Computed values

cubic intermetallic InSnCu₄ (F-43m, cubic); r2SCAN; theoretical Eg 0.00 eV
tetragonal SrCo₂As₂ (strontium cobalt arsenide) (I4/mmm, tetragonal); r2SCAN; total magnetic moment per atom 0.29 Bohr magnetons per atom
tetragonal intermetallic NbMo₅Pt₂ (P-4m2, tetragonal); PBEsol; elastic stiffness c33 489.2 GPa; elastic stiffness c44 65.51 GPa; ν_VRH 0.340; polycrystalline longitudinal elastic wave velocity vl 5.619 km s⁻¹; transverse acoustic velocity vT in polycrystalline form 2.769 km s⁻¹; Debye temperature derived from elastic moduli 371.3 K
trigonal Sc₆Sn₂C (scandium tin carbide) (P-3m1, trigonal); r2SCAN; enthalpy of formation -0.70 eV atom⁻¹
cubic intermetallic Ni₇Cu (Fm-3m, cubic); PET-OMat-S (machine-learned potential); enthalpy of formation 0.02 eV atom⁻¹
rhombohedral Al₄CdAs₄S (R3m, rhombohedral); SCAN; theoretical direct gap Eg,dir 1.975 eV
GeSn2 (P3m1), +3% uniaxial strain along [0001]; PBEsol; DOS within ~0.4 eV of EF 0.171 states/eV per atom; total energy per atom referenced to zero strain 6.088 meV atom⁻¹; stress along the uniaxial loading direction (positive for tension) 1.975 GPa
tetragonal intermetallic ScHfNi (P4/nmm, tetragonal); LDA; DOS within ~0.2 eV of EF 0.965 states/eV per atom
thortveitite-type Sc₂Ge₂O₇, biaxially strained by -3% in the (100) plane; PBEsol; lowest zone-centre optic mode frequency (negative when imaginary) -62.47 cm⁻¹; mean clamped-ion dielectric constant 3.922; long-wavelength index of refraction (isotropic average) 1.980; vs lab value: unstrained Sc2Ge2O7 (C2/m): refractive index = 1.847
MoPt5 (Cmmm); r2SCAN; DOS within ~0.2 eV of EF 1.049 states/eV per atom
orthorhombic Hf₂CdN (hafnium cadmium nitride) (Cmcm, orthorhombic); PBEsol; lowest zone-centre optic mode frequency (negative when imaginary) 60.34 cm⁻¹
Mg3RhGa2 (Immm), +1% uniaxial strain along [100]; r²SCAN+SOC; DOS within ~0.2 eV of EF 0.428 states/eV per atom; total energy per atom referenced to zero strain -0.007 meV atom⁻¹; stress along the uniaxial loading direction (positive for tension) 0.060 GPa